Q: What does PET-OMAD-S (machine-learned potential) give for K2SiH6 [P-3m1]?
A: The elastic constant C44 is 12.29 GPa, the Poisson's ratio (Hill average) is 0.192, the longitudinal speed of sound in a polycrystal is 4.757 km/s, the transverse speed of sound in a polycrystal is 2.937 km/s and the elastic Debye temperature is 422.9 K.

Q: What does GGA-PBEsol give for O substituting for F (2-fold site) in AgBF5 [P4/n] (5% O)?
A: The density of states within about 0.4 eV of the Fermi level is 0.271 states/eV per atom.

Task: estimate the r2SCAN+D3(BJ) result for a neutral C vacancy in Sc8C3NS3 [R-3m] (30-atom cell).
Answer: density of states within about 0.4 eV of the Fermi level 0.376 states/eV per atom

Task: estimate the GGA-PBEsol result for the (110) surface of LaPtAuGa2 [P4/nmm] (6.6 Å film).
Answer: density of states within about 0.2 eV of the Fermi level 0.729 states/eV per atom

Q: What does TM give for a (001)-cut slab of ScZnIn2 (approximately 7 Å in thickness, {0001}-oriented in the parent hexagonal frame, mercury in place of the outermost indium)?
A: The work function is 3.95 eV.

Q: What does r²SCAN give for the (110) surface of AgInBi [F-43m] (4.8 Å film) (remark: doubtful)?
A: The density of states within about 0.2 eV of the Fermi level is 0.558 states/eV per atom.

Task: estimate the GGA-PBEsol result for titanite-type CaGe2O5 [C2/c].
Answer: lattice constant a 6.559 Å, lattice constant b 8.797 Å and lattice constant c 6.895 Å

Q: What does r²SCAN give for Ta2W3Mo2 [C2/m]?
A: The lattice constant a is 9.585 Å, the lattice constant b is 4.512 Å, the lattice constant c is 5.311 Å and the β of the conventional cell is 96.04 °.

Task: estimate the PET-OMat-S (machine-learned potential) result for a neutral vacant Sn site (VSn) in Pt9Sn2Bi [P4/mmm] (vs. pure elements, 24 atoms/cell).
Answer: formation energy 1.95 eV

Q: What does PET-OMAD-S (machine-learned potential) give for the (10-10) surface of Ca3RhGa3Ge2 [P-62m] (17.8 Å film)?
A: The surface energy is 0.92 J/m2.

Q: What does r²SCAN give for Pb on the Ga site (PbGa) in CoGaSn [F-43m] (on 1 of 8 sublattice sites)?
A: The substitution energy is 1.21 eV.

Q: What does LDA+U give for Ta on the W site (TaW) in WOCl4 [I4] (on 1 of 5 sublattice sites)?
A: The calculated widest gap near the Fermi level is 1.696 eV and the calculated gap between filled and empty levels is 0.000 eV.

Q: What does GGA-PBEsol give for AgHg2BSe4 [I-4]?
A: The elastic constant C44 is 23.94 GPa, the Poisson's ratio (Hill average) is 0.368, the longitudinal speed of sound in a polycrystal is 3.462 km/s, the transverse speed of sound in a polycrystal is 1.584 km/s and the elastic Debye temperature is 185.3 K.

Q: What does HSE give for a Ti2TaNi2Al5(100) slab [P4/mbm] (slab thickness = 17.2 Å)?
A: The calculated band gap is 0.00 eV.

Task: estimate the HSE result for a CrFe2Pd8(100) slab [C2/m] (slab thickness = 13.2 Å) (remark: not the ground state).
Answer: density of states within about 0.2 eV of the Fermi level 0.284 states/eV per atom, spin polarisation near the Fermi level -28.73 % and largest spin moment on one atom 3.769 μB

Task: estimate the r2SCAN+D3(BJ) result for ZrSn4Se10 [P-3m1].
Answer: lattice constant a 3.818 Å and lattice constant c 31.07 Å